## P6322 Ni3N(11-21) on P6/mmm YCu5(10-10)
r2SCAN+rVV10 results
ideal work of separation (W_sep): 3.63 J m⁻²
shortest film–substrate distance: 2.27 angstrom
contact potential difference Φ(Ni3N) − Φ(YCu5): 1.60 eV